First-principles data

| formula | system | theory | remark | log10 of the uptake rate on Mo(110) over that on methoxylated cristobalite (150 °C) | log10 of the uptake rate on Mo(110) over that on methoxylated cristobalite (250 °C) | log10 of the uptake rate on Mo(110) over that on methoxylated cristobalite (350 °C) |
|---|---|---|---|---|---|---|
| bare Mo(110) versus α-cristobalite SiO2(101) with 4.9 OCH3 per nm² | initial uptake of Mo(CO)6 with no inhibitor, under 10 Pa of precursor | transition-state theory on optB88-vdW//r2SCAN+rVV10 (no better than guessing on published processes) | r2SCAN+rVV10 missed its lab check on sticking probabilities; first steps on ideal surfaces, not a film's selectivity; this approach missed its lab check on selectivity; uptake on Mo(110) may be too high; uptake on methoxylated cristobalite may be too low | 13.6 | 11.8 | 10.6 |